{"formula": "amorphous InGaZnO4", "case": "O atom (bonded to 1 Ga and 3 Zn; 3.20 Å from the defect) at an O vacancy holding one H (charge -1; as H on metal; the missing O was bonded to 3 In and 1 Zn; nearest metals Zn at 1.5 Å, Zn at 1.7 Å, Zn at 1.8 Å, Zn at 2.4 Å and Zn at 3.2 Å)", "xc": "HSE06 on r2SCAN geometries", "remark": "such values missed their lab check; a learned potential made the glass; metals trap two of the electrons, and in HSE06 such forms are almost never as stable as charge +1; includes a lasting rearrangement of the glass", "C_Q(¹⁷O) [MHz]": 1.67}